Simulation summary

Task: estimate the result of a mean-field microkinetic model on rev-vdW-DF2 (worse than guessing on published processes) for Ir(100) surface under thermal ALD of Ir with Ir(CH2CHCH2)3, O2 and H2 supplied in turn (doses: 10 Pa for 2 s then 100 Pa for 10 s then 100 Pa for 10 s, with 5 s purges) (remark: this model missed its lab check; the model has no sink for the precursor's carbon, so any that stays limits growth; etching; that may be false, as this functional puts deposition too far uphill; the outcome rests on a by-product's vapour pressure, which is very unsure; etching may be this functional's error).
Answer: net Ir growth per cycle (400 °C) -5.7 atoms/nm²